{"formula": "clean Si0.5Ge0.5(001)-2×1", "case": "gain peak (mostly the Si-H stretch of SiH3 bonded to Si; the lower in wavenumber of 2 such) in the infrared difference spectrum (after less before, reacting groups only, field normal to the surface, 20 cm-1 line width) of the step Si2H6(g) → Si2H5* + H* (at the two atoms of one dimer (bare Si and bare Si)), cell covering 2.5 square nanometres", "xc": "r²SCAN+rVV10", "remark": "not checked against measurements; the product may have lower forms", "infrared intensity gained (per cell, as that of one line of the same height) [km/mol]": 22}
{"formula": "(2×1) reconstruction of clean Si(001)", "case": "gain peak (mostly the scissor of NH2 bonded to Ge) in the infrared difference spectrum (after less before, reacting groups only, field normal to the surface, 20 cm-1 line width) of the step NH3(g) → NH2* + H* (at neighbouring atoms of two dimers in one row (bare Ge and bare Ge)), cell covering 2.4 square nanometres", "xc": "r²SCAN+rVV10", "remark": "not checked against measurements; the product may have lower forms", "infrared intensity gained (per cell, as that of one line of the same height) [km/mol]": 6.3}
{"formula": "bare Ru(0001)", "case": "gain peak (mostly the rock of CH3 bonded to N) in the infrared difference spectrum (after less before, reacting groups only, field normal to the surface, 20 cm-1 line width) of the step Ta(NMe2)5 → Ta(NMe2)4* + NMe2*, 1.0 nm² cell", "xc": "r²SCAN+rVV10", "remark": "not checked against measurements; the product may have lower forms", "infrared intensity gained (per cell, as that of one line of the same height) [km/mol]": 18}
{"formula": "H/4H-SiC(0001) (1 ML, Si on-top sites)", "case": "gain peak (mostly the rock of CH3 bonded to N; the highest in wavenumber of 3 such) in the infrared difference spectrum (after less before, reacting groups only, field normal to the surface, 20 cm-1 line width) of the step Si-H* + Hf(NMe2)4 → Si-Hf(NMe2)3* + HNMe2, cell covering 1.0 square nanometres", "xc": "r²SCAN+rVV10", "remark": "not checked against measurements; the product may have lower forms", "infrared intensity gained (per cell, as that of one line of the same height) [km/mol]": 5.7}